compound & symmetry & system & theory & remark & result \\
\hline
wurtzite gallium mononitride & - & fluorine interstitial next to manganese substituting for gallium, charge +2, spin 1/2, about Cs symmetry, nucleus: Ga with 4 N at 1.93 to 2.00 Å, 3.21 Å from the atom with the most spin, mean of 2 alike & PBEsol on HSE06 geometries & may be spin-contaminated & ⁶⁹Ga nuclear quadrupole coupling eQV_zz/h 19.2 MHz; atomic spin population (Voronoi partitioning) 0.003 electrons \\
beta-gallium sesquioxide & - & lithium substituting for gallium next to aluminum substituting for gallium, charge -1, spin 1/2, on the Ga site with 4 O at a mean 1.84 Å and the Ga site with 6 O at a mean 2.00 Å, about C1 symmetry, nucleus: Ga with 6 O at 1.93 to 2.09 Å, 2.01 Å from the atom with the most spin & DD-PBE0 on HSE06 geometries & - & ⁶⁹Ga nuclear quadrupole coupling eQV_zz/h 13.4 MHz; atomic spin population (Voronoi partitioning) -0.007 electrons \\
cubic diindium trioxide & - & molybdenum substituting for indium next to gallium substituting for indium, charge +1, spin 1, on the In site with 6 O at a mean 2.18 Å and the In site with 6 O at a mean 2.19 Å, about C1 symmetry, nucleus: Ga with 6 O at 2.00 to 2.24 Å, part of the defect, 3.35 Å from the atom with the most spin & DFT-HSE06 & - & ⁶⁹Ga nuclear quadrupole coupling eQV_zz/h 18.4 MHz; EFG asymmetry parameter η 0.34; atomic spin population (Voronoi partitioning) 0.009 electrons; site-projected net spin of s character (PAW sphere) 0.006 electrons; p-orbital spin population in the atom's PAW sphere 0.003 electrons \\
α-aluminum(III) oxide & R-3c & gallium substituting for aluminum next to carbon substituting for aluminum, charge +2, spin 1/2, about C1 symmetry, nucleus: Ga with 5 O at 1.81 to 2.12 Å, part of the defect, 4.26 Å from the atom with the most spin & PBEsol on HSE06 geometries & - & ⁶⁹Ga nuclear quadrupole coupling eQV_zz/h 29.9 MHz; atomic spin population (Voronoi partitioning) 0.001 electrons \\
rock-salt magnesium monoxide & - & lithium substituting for magnesium next to gallium substituting for magnesium, charge +1, spin 1/2, about Cs symmetry, nucleus: Ga with 6 O at 1.99 to 2.06 Å, part of the defect, 3.61 Å from the atom with the most spin & DD-PBE0 on HSE06 geometries & HSE06, which gave the structure, may spread the hole too far & ⁶⁹Ga nuclear quadrupole coupling eQV_zz/h -2.97 MHz; atomic spin population (Voronoi partitioning) -0.001 electrons \\
4H-SiC & P63mc & F on C's site next to Ga on Si's site, 4H polytype, charge +1, spin 1/2, on the hexagonal site of Si and the quasi-cubic site of C, about C1 symmetry, nucleus: Ga with 3 C at 1.94 to 1.95 Å, part of the defect, 3.44 Å from the atom with the most spin & DFT-HSE06 & this charge is never the stable one & ⁶⁹Ga nuclear quadrupole coupling eQV_zz/h 110 MHz; EFG asymmetry parameter η 0.03; atomic spin population (Voronoi partitioning) 0.059 electrons; site-projected net spin of s character (PAW sphere) 0.003 electrons; p-orbital spin population in the atom's PAW sphere 0.030 electrons; atomic d spin population ρ_d (PAW sphere) 0.001 electrons \\